Calculated properties

GaSiSrZn2 (space group I4mm), +1.6% uniaxial strain along [100]
functional: DFT-HSE06
remark: without LO-TO splitting
highest optical phonon frequency at Γ: 313 cm^-1

Mg3PCl3 (space group Pm-3m)
functional: TASK
remark: doubtful
harmonic average of the effective mass of holes over crystal directions: 0.760 m0

NbS3SeTa (space group P3m1)
functional: DFT-HSE06
electronic density of states near the Fermi level (within about 0.2 eV): 0.483 states/eV per atom

Ba2HfP4Rh2Ti (space group C222)
functional: DFT-PBEsol
B0: 80 GPa

Ti2NP (space group R3m)
functional: MACE-MPA-0 (machine-learned potential)
polycrystalline shear modulus in the Voigt-Reuss-Hill approximation: 112.3 GPa
aggregate Young's modulus Y (VRH): 286.6 GPa
elastic tensor component C11: 322.4 GPa
elastic tensor component C12: 134.8 GPa
elastic tensor component C13: 162.4 GPa
elastic tensor component C33: 365.6 GPa

Cu2GaGe3 (space group P-4m2)
functional: DFT-PBEsol
atomic volume: 16 Å^3/atom

Ba2FeO6Sc (space group Fm-3m)
functional: r2SCAN-L
remark: not the ground state; doubtful: the gap is so narrow that the bands may be inverted
harmonic average of the effective mass of holes over crystal directions: 1.369 m0

BiSb3S4Te2 (space group Cm)
functional: PET-OMAD-S+D3(BJ) (machine-learned potential)
remark: doubtful: the cell and its end members may not have kept one structure
ΔE_mix vs. R3m Bi2S2Te and R3m Sb2S2Te: -7.057 meV per atom

C2Nb3 (space group R3m)
functional: DFT-PBEsol
elastic tensor component C33: 418.0 GPa
elastic tensor component C44: 67.66 GPa
direction-averaged Drude plasma frequency: 4.254 eV
ħω_p,ab: 4.511 eV
Drude plasma frequency for light polarized along c: 3.685 eV
product of resistivity and electron mean free path, averaged over directions: 12.32 10⁻¹⁶ Ω m²

CdHg2Se5Zn2 (space group I-4m2), -2% biaxial strain in the (001) plane
functional: Stillinger-Weber (force field)
atomic volume: 25 Å^3/atom

InFeF6 (space group P-1)
functional: r2SCAN+rVV10
heat of formation: -2.7 eV per atom

Ba2LaO6Ta (space group I4/m)
functional: PET-MAD-S 1.6 (machine-learned potential)
atomic volume: 16 Å^3/atom

Se7Y4Zn (space group Cm)
functional: PET-OMat-S (machine-learned potential)
lowest ω_opt(Γ) (< 0 if imaginary): -32.74 cm^-1

LuScTi4Co6 (space group I4/mmm)
functional: rMS-RPBEl
total magnetic moment per atom: 0.4 μB per atom

Sc3CoNiPt (space group I4/mmm)
functional: DFT-r2SCAN
remark: doubtful
atomic volume: 16 Å^3/atom

CuHfTa (space group P4/mmm)
functional: PET-OMat-S (machine-learned potential)
remark: without LO-TO splitting
highest optical phonon frequency at Γ: 175 cm^-1

AgAu2BaCa (space group I-4m2)
functional: PET-OMAD-S (machine-learned potential)
polycrystalline shear modulus in the Voigt-Reuss-Hill approximation: 17.31 GPa
aggregate Young's modulus Y (VRH): 46.53 GPa
elastic tensor component C11: 61.31 GPa
elastic tensor component C12: 44.81 GPa
elastic tensor component C13: 38.71 GPa
elastic tensor component C33: 82.97 GPa

SrNiCuZn (space group R3m)
functional: DFT-PBEsol
electrical resistivity at 300 K: 12 μΩ·cm

Li2BaAsP (space group I4mm)
functional: PET-OMat-S (machine-learned potential)
remark: without LO-TO splitting
highest optical phonon frequency at Γ: 355 cm^-1

IrLiSe2 (space group P-3m1), on the lattice of LiIrS2
functional: DFT-PBEsol
remark: doubtful
ε(0): 22

CoFe2Mn2Ni (space group P4mm), on the lattice of Fe2CoPt2Ni
functional: PBEsol+SOC
electronic density of states near the Fermi level (within about 0.2 eV): 1.491 states/eV per atom
maximum spin magnetic moment on a single atom: 3.268 Bohr magnetons
maximum absolute m_orb over all atomic sites: 0.131 Bohr magnetons

LiRhSbSc (space group F-43m)
functional: PBEsol+DMFT
largest persistent d-electron local moment in the paramagnet: 0.013 Bohr magnetons
largest instantaneous d-shell magnetic moment: 1.125 Bohr magnetons

AuBa2Pt (space group Amm2)
functional: BEEF-vdW
electronic density of states near the Fermi level (within about 0.2 eV): 0.565 states/eV per atom
mean magnitude of the group velocity on the Fermi surface: 5.141 10⁵ m/s

BaAuZn2Sn (space group I4mm)
functional: PET-MAD-S 1.6 (machine-learned potential)
polycrystalline shear modulus in the Voigt-Reuss-Hill approximation: 20.68 GPa
aggregate Young's modulus Y (VRH): 55.30 GPa
elastic tensor component C11: 94.38 GPa
elastic tensor component C12: 26.70 GPa
elastic tensor component C13: 47.42 GPa
elastic tensor component C33: 77.64 GPa